Calculated properties

[HSE06 ΔSCF on r2SCAN geometries] alpha-stannous oxide [P4/nmm], O-site F, charge +1, atom: Sn with 3 O at 2.14 to 2.23 Å and 1 F at 2.37 Å, 2.4 Å from the defect (remark: such values missed their lab check, which had only other elements): ΔBE(Sn 3d) vs. defect-free bulk = 0.40 eV
[r2SCAN+rVV10] H2S adsorbed on AlN(0001) with NH2 on 3/4 of the top Al atoms and NH3 on the remaining 1/4, associative (non-dissociative) adsorption at 1.00 nm⁻² (remark: not checked against measurements; the slab has an unscreened polarization field): binding energy to the surface (negative if bound) = -0.27 eV
[ωB97M-V/SMD//B3LYP-D4] Si(OSiH3)2(CH3)–OSiH3 + OH⁻(aq) (Si–O cleavage, low-k SiCOH cluster model), explicit solvation by 3 further H2O, 1 mol dm⁻³ etchant, by an associative mechanism (remark: this method missed its lab check): Gibbs free energy barrier at 25 °C (largest rise from the reactants or any preceding minimum) = 55.7 kJ mol⁻¹, log₁₀(k_TST/s⁻¹) per bond (25 °C, [etchant] = 1 M) = 3.0, dilute-limit log k at 25 °C (k = second-order Eyring rate constant per bond in M⁻¹ s⁻¹) = 3.0
[RPBE + dilute-defect thermodynamics] tungsten disilicide [I4/mmm], W on the Si site (remark: not checked against measurements): low-temperature effective formation energy at exact stoichiometry = 4.67 eV
[DFT-r2SCAN] added Cu atom in hydrogenated amorphous silicon carbide with 42% H (SiC:H), energetically preferred site of each cell, arithmetic mean over cells (remark: not checked against measurements; the glass is a bond-switching model): donor level (+1/0) above Ev = 0.97 eV, acceptor level (0/-1) above Ev = 1.45 eV
[HISS + transition-state theory with a kT/h prefactor] near-interface trivalent silicon (two Si back bonds, one O back bond), SiO2 on Si(001), 1.2 Å into the Si from interface 1, total charge 0, reaction: Si-H → H in one of that atom's back bonds (remark: one path at one site in one model; the same calculation in HSE06 missed its lab check): log10(kf/s⁻¹) with zero-point energy correction at 125 °C = -15.3, log10(kf/s⁻¹) with zero-point energy correction at 400 °C = -3.6
[DFT-HSE06] 4H-silicon carbide, Si-site As neighboring a C vacancy, 4H polytype, charge +2, spin 1/2, on the hexagonal site of C and the hexagonal site of Si, about C3v symmetry, nucleus: C with 4 Si at 1.84 to 1.91 Å, 4.74 Å from the atom with the most spin, mean of 3 alike: A_iso(¹³C) = 9.87 MHz, axial component b of the carbon-13 hyperfine tensor (A∥ = a + 2b) = 3.27 MHz, spin density integrated over the atom's Voronoi cell = 0.032 electrons, s-orbital spin population in the atom's PAW sphere = 0.002 electrons, p-projected spin magnetization within the atom's PAW sphere = 0.015 electrons
[HSE06 ΔSCF on r2SCAN+rVV10 geometries] clean β-Ga2O3(010) slab, O atom (in C5H7O2; bonded to C, and to Ga of the surface; one of 2 alike) of reacted acetylacetone (enol) (split into C5H7O2 (on Ga) and H (on O)), surface coverage 0.73 nm⁻² (remark: not checked against measurements; the surface is metastable, as it has a lower form; other products may be lower): chemical shift ΔEb of the O 1s photoelectron line against C-bonded O in acetylacetone vapour = 1.10 eV
[r2SCAN+rVV10] atomic H adsorbed on bare GaP(110), coverage 0.80 per nm² (remark: this method missed its lab check; the gap nearly closes, so it's sensitive to the cell and method): binding energy to the surface (negative if bound) = -1.74 eV, energy of adsorption from half an isolated H2 molecule = 0.59 eV
[binary-encounter-Bethe (BEB) theory on Hartree-Fock orbitals with an ωB97M-V threshold] gaseous Zr(SMe)4, name: tetrakis(methanethiolato)zirconium (remark: not checked against measurements; Hartree-Fock's electronic state may differ from DFT's): σ_ion (total, electron impact, 70 eV) = 30.2 Å², σ_ion (total, electron impact, 100 eV) = 28.7 Å², σ_ion (total, electron impact, 200 eV) = 22.0 Å², σ_ion (total, electron impact, 500 eV) = 12.5 Å², σ_ion (total, electron impact, 1000 eV) = 7.50 Å²
[DFT (LDA)] polar orthorhombic ZrO2 (space group 29) with cation-site Sc at 6.25% and compensating O vacancies on 1.56% of the O sublattice, zero stress, single Zr30Sc2O63 SQS, homogeneous polarization switching via Pbcm, O ions crossing the cation planes (remark: the same calculation in r2SCAN+rVV10 missed its lab check; real films switch at far lower fields): ideal coercive field from the steepest point of the switching energy profile, forward = 15.4 MV/cm, homogeneous-switching coercive field from the path's steepest slope, backward = 15.0 MV/cm
[DFT-r2SCAN] amorphous Ga-Zn oxide (Ga:Zn = 2:1), O atom (neighbours Ga at 1.82 Å (which has 3 O), Ga at 1.90 Å (4 O), Ga at 1.96 Å (5 O); 2.89 Å from the defect) at an O vacancy (charge +1; the missing O was bonded to 2 Ga and 1 Zn; nearest metals Ga at 1.9 Å, Zn at 2.0 Å, Ga at 2.2 Å, Ga at 3.2 Å and Ga at 3.5 Å) (remark: a learned potential made the glass; this form is never the stable one in HSE06): s-orbital spin population in the atom's PAW sphere = 0.008 electrons, p-projected spin density integrated over the atomic PAW sphere = 0.073 electrons
[HSE06 on r2SCAN geometries] amorphous InGaZnO_x (In/Ga/Zn molar ratio 2/1/1), O atom (bonded to 2 In and 2 Ga at 1.91 to 2.40 Å), non-defective cell, melt-quench realization 4 (remark: such values missed their lab check; a learned potential made the glass): electric quadrupole coupling constant C_Q of the O-17 nucleus = 1.29 MHz
[r2SCAN ΔSCF on r2SCAN+rVV10 geometries] monoclinic HfO2(-111) hydroxylated to 2.3 bridged and 2.3 terminal OH groups/nm², Hf atom (in Cl3Hf; bonded to 3 Cl, and to 3 O of the surface) of the adsorbed product of the step O-H* + HfCl4 → O-HfCl3* + HCl, surface coverage 0.76 nm⁻² (remark: its lab check passed, but had no case like this; the product may have lower forms; less sure for a transition metal in a compound): Hf 4f7/2 chemical shift referenced to the substrate's own Hf 4f7/2 line = 0.65 eV, initial-state contribution to the Hf 4f7/2 core-level shift relative to the substrate peak = 0.53 eV, Hf 4f7/2 XPS shift due to final-state effects, measured from the substrate's own peak = 0.12 eV
[r2SCAN ΔSCF] zinc blende gallium(III) arsenide [F-43m], Ga-site Si neighboring an As vacancy, charge 0, atom: Ga with 3 As at 2.51 to 2.66 Å and 1 Ga at 2.77 Å, 2.0 Å from the defect (remark: such values missed their lab check, which had only other elements; one k-point can split like atoms by about 0.3 eV): ΔBE(Ga 2p) vs. defect-free bulk = -0.25 eV, Ga 2p BE shift due to initial-state effects, relative to the perfect lattice = -0.12 eV, core-hole screening component of the gallium 2p XPS chemical shift vs. the defect-free crystal = -0.13 eV
[r2SCAN ΔSCF on HSE06 geometries] HfO2/GaN(0001) interface, O atom (bonded to 1 Ga at 1.83 Å and 1 Hf at 1.94 Å with an angle of 161°; 1.0 Å into the amorphous HfO2 from the interface at the Ga face (0001) of GaN) in a stack (remark: atoms' shifts narrowly missed their lab check; one small model of the interface): O 1s chemical shift from the average binding energy in the bulk-like region of the amorphous HfO2 = -0.61 eV
[r2SCAN + transition-state theory] oxygen vacancy in amorphous In–Zn–O (In:Zn = 1:2), 156-atom model no. 4 (remark: a learned potential made the glass; not checked against measurements): Ea of defect diffusion in charge state +2, 100–400 °C = 1.03 eV, log10 of the Arrhenius prefactor of the diffusivity in cm²/s for charge +2 between 100 and 400 °C = -2.5
[r2SCAN+rVV10] Cu adatom on suspended graphene with a V4 vacancy (a C atom plus its three nearest neighbours) (remark: this method missed its lab check): adsorption energy at the most stable site, relative to the isolated atom (positive = bound) = 2.75 eV, adsorption energy at the most stable site relative to bulk Cu, negative if more stable than the bulk = 1.38 eV, energy relative to an adatom on the pristine sheet at its deepest site = -2.13 eV
[ωB97X-D3(BJ)] transition state of the gas-phase reaction MoOF4 + Si(NH2)(OSiH3)3 → MoO(NHSi(OSiH3)3)F3 + HF, singlet path; second reactant: a molecular model of an amino group on oxide; surface modeled: silicon oxynitride: r(H–F) for the bond being formed = 1.12 Å, Mayer bond order between the bond-forming H and F atoms = 0.55
[DFT-HSE06] m-zirconium oxide, interstitial H diffusion, path: the lowest for long-range travel within one plane, charge +1 (remark: a rival form or path lies close; not checked against measurements): volume of migration, defined as +∂Em/∂p = 1.2 Å^3, rate of change of the diffusion barrier with equibiaxial tensile strain in the (001) plane = 0 meV/%, strain coefficient of the migration energy under uniaxial tension along [100] = 2 meV/%
[rev-vdW-DF2] CHCCHC adsorbed on Si-terminated HfSi(210) (axes b < c < a): minimum adsorbate–surface C–Si distance = 1.88 Å, minimum adsorbate–surface C–Hf distance = 2.20 Å, longest intra-adsorbate C-C bond length = 1.44 Å, length of the C–H bond in the adsorbed state = 1.10 Å
[LAK + Landauer transport] Zn-decorated Σ5 (210)[001] symmetric tilt GB in face-centred cubic Rh, dopant on Rh site, 3.1 dopant atoms/nm² (remark: the same calculation in r2SCAN missed its lab check on pure metals' clean boundaries; may not be converged): impurity-induced excess boundary resistance (resistance × area) = 0.191 fΩ m², ASR (area-specific resistance) = 0.492 fΩ m², mean reflection coefficient for electrons = 53.9 %, ballistic Landauer conductance per unit area = 1.094 ×10¹⁵ S/m²
[B2GP-PLYP-D3(BJ)//ωB97X-D3(BJ)] gas-phase dissociative electron attachment e⁻ + MgCl(OEt) → Mg(OEt)⁻ + Cl (remark: not checked against measurements): thermochemical onset at 0 K = 3.60 eV
[DFT-r2SCAN] oxygen interstitial near the heterointerface of an amorphous Al2O3 film on amorphous InGa3Zn2O8, 1.2 Å into the amorphous Al2O3 from interface 2, bonded to 1 Ga + 1 O + 1 Zn at charge +2, bonded to 2 Al + 1 Zn at charge -2 (remark: one site in one model; a metastable level in HSE06; the glass itself may hold the carrier; includes a wider rearrangement of the stack; not converged with the cell's size; the same calculation in HSE06 missed its lab check): trap energy ET − EV for the -1/-2 transition, with respect to the a-InGa3Zn2O8 valence band = 1.07 eV